First-principles data

r²SCAN gives Pd3Li2Ge (space group P-3m1, #164) a Pd-4d N(E_F) per eV per Pd atom of 0.50, a Ge-4s N(E_F) per eV per Ge atom of 0.074 and a Ge-4p N(E_F) per eV per Ge atom of 0.88.
r²SCAN predicts that Fe7Ge3 (space group C2/m, #12) has a Fe–Ge nearest-neighbor distance of 2.51 Å.